DFT results

PtNi₇ in P6̄m2 / PBEsol / cell parameter a 5.003 Å / c lattice constant 4.095 Å / density 11.33 g/cc / average distance from each atom to its closest neighbor 2.475 Å / shortest Pt nearest-neighbour distance 2.502 Å / longest Pt–neighbour distance in the first coordination sphere 2.527 Å
Ag7Ga2 in P-3m1 / r2SCAN / cell parameter a 4.578 Å / c lattice constant 8.465 Å / density 9.667 g/cc / average distance from each atom to its closest neighbor 2.746 Å / shortest Ag nearest-neighbour distance 2.700 Å / longest Ag–neighbour distance in the first coordination sphere 3.432 Å
Fe2ZnGa in I4/mmm / PBEsol / cell parameter a 3.540 Å / c lattice constant 15.71 Å / density 8.323 g/cc / average distance from each atom to its closest neighbor 2.504 Å
PbCdSTe in R3m, at 1 GPa / HSE06 / cell parameter a 4.229 Å / c lattice constant 41.26 Å / density 7.471 g/cc / average distance from each atom to its closest neighbor 2.932 Å / shortest Cd nearest-neighbour distance 2.795 Å / longest Cd–neighbour distance in the first coordination sphere 3.026 Å
MnPd8 in I4/mmm, -0.5% biaxial strain in the (110) plane / r2SCAN / cell parameter a 8.306 Å / c lattice constant 3.877 Å / density 11.25 g/cc / average distance from each atom to its closest neighbor 2.734 Å / shortest Pd nearest-neighbour distance 2.728 Å / longest Pd–neighbour distance in the first coordination sphere 2.803 Å
Li₅BiO₅ in C2/m / HSE06 / cell parameter a 9.845 Å / b lattice parameter 4.175 Å / c lattice constant 5.933 Å / density 4.677 g/cc / average distance from each atom to its closest neighbor 1.977 Å / lattice angle β of the conventional cell 109.5 °
Fe7Co5PdNi in P4mm / PBEsol / cell parameter a 2.723 Å / c lattice constant 21.32 Å / density 8.938 g/cc / average distance from each atom to its closest neighbor 2.432 Å
B₅AlP₅As in P3m1, -1.5% uniaxial strain along [11-20] / r2SCAN / cell parameter a 3.304 Å / c lattice constant 16.82 Å / density 3.275 g/cc / average distance from each atom to its closest neighbor 2.006 Å / shortest Al nearest-neighbour distance 2.207 Å / longest Al–neighbour distance in the first coordination sphere 2.373 Å